First-principles data

Calculations on Mo3ReS6Te2 [Imm2, no. 44] with r2SCAN+D3(BJ) yield a mean density of states in a window of roughly ±0.4 eV centred on EF of 0.278 states/eV per atom.
With r2SCAN, we obtain for Nb4GaTe8 [F-43m, no. 216] a mean density of states in a window of roughly ±0.4 eV centred on EF of 0.601 states/eV per atom.
Calculations on L12 TiPd3 with HSE12s (remark: doubtful: the average over energy may be far from the value at the Fermi level itself, and can even change the other way) yield a mean density of states in a window of roughly ±0.4 eV centred on EF of 0.549 states/eV per atom.
With r2SCAN, we obtain for MoRu12 [Im-3, no. 204] (cell parameters taken from MoAl12) a mean density of states in a window of roughly ±0.4 eV centred on EF of 1.271 states/eV per atom.
Calculations on MnNi2 [C2/m, no. 12] ([010] axis strained by +2.25%, remaining dimensions unchanged) with N12 yield a mean density of states in a window of roughly ±0.4 eV centred on EF of 1.220 states/eV per atom and a largest local spin magnetic moment μ_spin of 3.006 Bohr magnetons.
With v2-sregTM, we obtain for In12C2P3N [P1, no. 1] a mean density of states in a window of roughly ±0.4 eV centred on EF of 0.263 states/eV per atom.
With MS1, we obtain for Ti2TaNbCo12 [P4/mmm, no. 123] (uniaxial [100] strain of +1.6%) a mean density of states in a window of roughly ±0.4 eV centred on EF of 0.645 states/eV per atom.
Calculations on TaW3S7Te [P3m1, no. 156] (uniaxial [11-20] strain of +3%) with HSE06+D3(BJ) yield a mean density of states in a window of roughly ±0.4 eV centred on EF of 0.163 states/eV per atom.
With r2SCAN+D3(BJ)-ATM, we obtain for C6Cl2Sb2S4 [P21/c] a mean density of states in a window of roughly ±0.4 eV centred on EF of 0.069 states/eV per atom.
Calculations on Mo3RuIrPt [Amm2, no. 38] (uniaxial [001] strain of +2.4%) with revTPSS yield a mean density of states in a window of roughly ±0.4 eV centred on EF of 0.801 states/eV per atom.
With LDA, we obtain for NbPt3S8 [P-3m1, no. 164] a mean density of states in a window of roughly ±0.4 eV centred on EF of 0.210 states/eV per atom.
Calculations on InB7P6As2 [P3m1, no. 156] (-0.8% (0001) biaxial strain) with rMS-RPBEl yield a mean density of states in a window of roughly ±0.4 eV centred on EF of 0.104 states/eV per atom.
With HSE06, we obtain for Nb3Si5C8 [P3m1, no. 156] (at a pressure of 3 GPa) a mean density of states in a window of roughly ±0.4 eV centred on EF of 0.246 states/eV per atom.
Experimentally, MnGaGe (Cu2Sb type, P4/nmm) has an ordered moment of 1.66 μB (for Mn, M(I) site). Calculations on MnGaGe [P4/nmm, no. 129] (antiferromagnetic order between adjacent (100) planes) with r2SCAN yield a mean density of states in a window of roughly ±0.4 eV centred on EF of 0.414 states/eV per atom, a largest local spin magnetic moment μ_spin of 3.461 Bohr magnetons and an energy difference ΔE with respect to the ferromagnetically initialised state of -21.86 meV per Mn atom.
Calculations on PbTa6C3Ge4 [R3m] with r2SCAN yield a mean density of states in a window of roughly ±0.4 eV centred on EF of 0.664 states/eV per atom.
Calculations on Sb3Ga3N5As [P3m1, no. 156] (-0.5% (0001) biaxial strain) with r2SCAN+rVV10 yield a mean density of states in a window of roughly ±0.4 eV centred on EF of 0.206 states/eV per atom.
Calculations on Sc6SnTe4S [C2/m, no. 12] with r2SCAN yield a mean density of states in a window of roughly ±0.4 eV centred on EF of 0.535 states/eV per atom.
Calculations on Fe5Si7 [I4mm, no. 107] with TASK yield a mean density of states in a window of roughly ±0.4 eV centred on EF of 0.527 states/eV per atom, a spin polarization near EF of -60.58 % and a largest local spin magnetic moment μ_spin of 1.359 Bohr magnetons.
With r2SCAN, we obtain for HfTi2PdNi3Sb4 [Pm, no. 6] a mean density of states in a window of roughly ±0.4 eV centred on EF of 0.423 states/eV per atom, an isotropic shear modulus μ (Hill approximation) of 46.00 GPa, a Hill-averaged Young's modulus of 120.6 GPa, a Poisson's ratio from the Hill-averaged bulk and shear moduli of 0.311, a polycrystalline longitudinal elastic wave velocity vl of 4.448 km/s and an isotropic aggregate VS of 2.328 km/s.
With vdW-DF-C09, we obtain for InGa6Sb5As2 [R3m, no. 160] a mean density of states in a window of roughly ±0.4 eV centred on EF of 0.051 states/eV per atom.
Calculations on TaTiAl10 [R-3, no. 148] (-1% (11-20) biaxial strain) with r2SCAN yield a mean density of states in a window of roughly ±0.4 eV centred on EF of 0.414 states/eV per atom, a strain energy Es of 2.486 meV/atom and a mean biaxial stress (tension positive) of -2.542 GPa.
With N12, we obtain for GeSb [Pmna, no. 53] a mean density of states in a window of roughly ±0.4 eV centred on EF of 0.444 states/eV per atom.
With PBEsol, we obtain for Au6Ag5 [Immm, no. 71] (cell parameters taken from Au6Cu5) a mean density of states in a window of roughly ±0.4 eV centred on EF of 0.257 states/eV per atom.
With HSE06, we obtain for BaCa2Ag3O6 [C2/m, no. 12] (cell parameters taken from BaSr2Ag3O6) a mean density of states in a window of roughly ±0.4 eV centred on EF of 0.130 states/eV per atom.
Calculations on Hf2ZrSnTe6S2 [P2/m] (on the lattice of Hf2TiSnTe6S2) with r2SCAN+rVV10 yield a mean density of states in a window of roughly ±0.4 eV centred on EF of 0.239 states/eV per atom.
Calculations on Hf4CuNi3Ge8 [I-42m] (on the lattice of Hf4CuAg3Ge8) with r2SCAN yield a mean density of states in a window of roughly ±0.4 eV centred on EF of 0.599 states/eV per atom.
Calculations on NiPd3Au3Al [C222, no. 21] with r2SCAN (remark: doubtful) yield a mean density of states in a window of roughly ±0.4 eV centred on EF of 0.464 states/eV per atom.
Calculations on Mo3VSe4Te4 [Pm, no. 6] ([010] axis strained by -4.5%, remaining dimensions unchanged) with rev-vdW-DF2 yield a mean density of states in a window of roughly ±0.4 eV centred on EF of 0.410 states/eV per atom, a strain energy Es of 19.50 meV/atom and a uniaxial stress (tension positive) of -6.345 GPa.
Calculations on Fe2Ni9As [P4/mmm, no. 123] with PBEsol yield a mean density of states in a window of roughly ±0.4 eV centred on EF of 0.900 states/eV per atom, a spin polarization near EF of -45.78 % and a largest local spin magnetic moment μ_spin of 2.876 Bohr magnetons.
Calculations on IrRh3Al12 [Imm2, no. 44] (+5.4% shear, axes [100] and [001]) with BLYP yield a mean density of states in a window of roughly ±0.4 eV centred on EF of 0.209 states/eV per atom.
With PBEsol, we obtain for Ca2GeTe4 [P2_1/m, no. 11] a mean density of states in a window of roughly ±0.4 eV centred on EF of 0.160 states/eV per atom.
Calculations on Ta6AlGa [P-4m2, no. 115] with r2SCAN yield a mean density of states in a window of roughly ±0.4 eV centred on EF of 1.087 states/eV per atom.